Calculated properties

Crystal, Symmetry, Functional, Result
PdTcF₆, "R3̄, #148", HSE06, computed direct gap Eg^dir 3.38 eV
Nb₅B₆, "Cmmm, #65", r²SCAN, "Nb 4d orbital occupancy per atom 4.1; niobium 4d band centre (filled states only, Fermi level at zero) -3.44 eV; B 2p orbital occupancy per atom 2.5; boron 2p band centre (filled states only, Fermi level at zero) -4.94 eV"